Simulation summary

| Crystal | System | Functional | Remark | In 1s binding energy shift in the initial-state approximation, relative to the In mean in the pristine film [eV] | In 1s binding energy shift in the initial-state approximation, relative to the same atom without the defect [eV] |
|---|---|---|---|---|---|
| amorphous InGaZnO4 (cooled at 270 K/ps) | In atom (bonded to 5 O; to 6 O without the defect; 3.43 Å from the defect) at an O vacancy holding two H (charge 0; as two H on metals; the missing O was bonded to 1 In, 1 Ga and 2 Zn; nearest metals Ga at 1.9 Å, Zn at 2.1 Å, Zn at 3.1 Å, In at 3.3 Å and In at 3.4 Å) | DFT (r2SCAN) | not checked against measurements; a learned potential made the glass; includes a lasting rearrangement of the glass; with the core hole its sign may differ | -0.02 | 0.03 |
| amorphous phase of In-Ga-Zn-O with 4:1:1 cation stoichiometry | In atom (bonded to 5 O; to 4 O without the defect; 3.73 Å from the defect) at an O vacancy holding one H (charge +1; as H on metal; the missing O was bonded to 4 In; nearest metals In at 2.0 Å, In at 2.1 Å, In at 2.2 Å, In at 2.8 Å and In at 3.7 Å) | DFT (r2SCAN) | not checked against measurements; a learned potential made the glass; without the cell's charged background, about 0.2 eV higher per unit of positive charge; with the core hole its sign may differ | -0.11 | -0.07 |
| amorphous phase of In-Ga-Zn-O with 3:1:2 cation stoichiometry | In atom (bonded to 6 O; 3.89 Å from the defect) at interstitial H (charge -1; as a hydroxyl; nearest metals Zn at 2.5 Å, Ga at 2.6 Å, Zn at 2.6 Å, Zn at 2.6 Å and In at 2.7 Å) | DFT (r2SCAN) | not checked against measurements; a learned potential made the glass; it may ionize in a larger cell; metals trap two of the electrons, and in HSE06 such forms are almost never as stable as charge +1; includes a lasting rearrangement of the glass; without the cell's charged background, about 0.2 eV higher per unit of positive charge; with the core hole its sign may differ | 0.36 | -0.03 |